Simulation summary

| Compound | Symmetry | System | Method | Remark | Result |
|---|---|---|---|---|---|
| Zr₄SnS₈ | R-3m | neutral interstitial S, relative to the pure elements, supercell of 26 atoms | DFT (PBEsol) | - | formation energy E_f 0.96 eV |
| Mg₂Pb₂Se₃Te | P1 | neutral Mg vacancy (next to 5 Se and 1 Te), relative to the pure elements, supercell of 32 atoms | rev-vdW-DF2 | doubtful: it includes the strain energy of another functional's geometry | formation energy E_f 3.02 eV |
| Ga₁₂Al₂CN₁₃ | C2 | - | r²SCAN+D3(BJ)-ATM | doubtful: the moment doesn't fit the electron count, so bands are partly filled on this k-mesh | max. atomic spin moment ms 0.311 Bohr magnetons |
| PrCo₂Si₂ | I4/mmm | - | PBEsol+SOC | - | net magnetization 0.37 μ_B/atom |
| Mo₃WReS₉Te | Cm | - | HSE06+D3(BJ) | - | V/N 17.4 A^3/atom |
| tetragonal double perovskite Ba₂HoTaO₆ | - | F replacing O (6-fold site), 16.7% F-doped | r2SCAN meta-GGA | doubtful | net μ_spin per cell 3.282 Bohr magnetons; max. atomic spin moment ms 3.693 Bohr magnetons |
| CsAuSe₂S(001) surface | C2/c | 7.0 Å thick film | DFT (PBEsol) | - | E_surf 0.12 J m-2 |
| CsLiTeCl₆ | P312 | neutral interstitial Cl, relative to the pure elements, supercell of 27 atoms | LAK | doubtful: it includes the strain energy of another functional's geometry | formation energy E_f 0.65 eV |
| Hf₃TaS₂Te₆ | P2/m | - | OFR2 | - | density of states within about 0.4 eV of the Fermi energy 0.393 states/eV per atom |
| Sc₂Ni₃Sn₂ | R3m | neutral Ni vacancy (11-fold site), relative to the pure elements, supercell of 28 atoms | r2SCAN meta-GGA | - | formation energy E_f 0.64 eV |
| Pt₂GeSn(100) surface | Pmmn | 7.9 Å thick film | rVV10 | doubtful: it includes the strain energy of another functional's geometry | E_surf 1.11 J m-2 |
| Cs₂NaMnH₆(11-20) surface | P-3m1 | 6.2 Å thick film | r2SCAN meta-GGA | - | net magnetization 0.20 μ_B/atom |
| Rb₂NaHgF₆(100) surface | I4/m | 12.3 Å thick film | PET-MAD-S 1.6 (machine-learned potential) | - | E_surf 0.43 J m-2 |
| CdAl4Sb2As2Se | Pm | - | B1WC | doubtful: it includes the strain energy of another functional's geometry | CdAl₄As₄Se–CdAl₄Sb₄Se mixing energy (R3m endmembers as reference) 22.74 meV atom⁻¹ |
| Ba₂RuAlO₆ | R-3m | - | MS0 | not the ground state | max. atomic spin moment ms 1.945 Bohr magnetons |
| InAl₅As₂Sb₄ | P3m1 | Si replacing Sb (site 3 of 4), site fraction 1/12 | r2SCAN meta-GGA | doubtful | energy of substitution 1.09 eV |
| Ta₂NbSb | P4₂/mmc | neutral antisite Ta on the Nb sublattice, 32-atom simulation cell | r2SCAN meta-GGA | - | average outward displacement of the defect's nearest neighbors -0.003 angstrom; maximum host-atom displacement Δr_max 0.008 angstrom |
| chalcopyrite AgAlS₂ | I-42d | B replacing Al, site fraction 1/10 | HSE06 hybrid DFT | - | energy of substitution 2.55 eV |
| Ca₃HfSn₂N₆ | C2/m | - | DFT (PBEsol) | - | longitudinal sound velocity vl (polycrystalline) 6.709 km s⁻¹; transverse acoustic velocity vT in polycrystalline form 3.950 km s⁻¹; Debye temperature from elastic constants 554.8 K |
| TaTi₃Rh₄Cu₁₆ | P-43m | - | r2SCAN meta-GGA | - | density of states within about 0.4 eV of the Fermi energy 0.570 states/eV per atom; TaRhCu₄–TiRhCu₄ mixing energy (F-43m endmembers as reference) -1.369 meV atom⁻¹ |
| Ir₂BiO₆ | P-31m | - | r2SCAN meta-GGA | not the ground state | net magnetization 0.26 μ_B/atom |
| La₂AlGa | Cmcm | - | r2SCAN meta-GGA | - | average bond length from Ga to its 2 closest atoms 2.758 angstrom |
| La₃Ru₂Sn₇ | P2/m | neutral interstitial La, 24-atom simulation cell | r2SCAN meta-GGA | - | density of states within about 0.4 eV of the Fermi energy 0.518 states/eV per atom |
| Cu₂ZnSiS₃Se(010) surface | Cm | 14.8 Å thick film | HSE06 hybrid DFT | - | calculated minimum direct band gap 2.639 eV |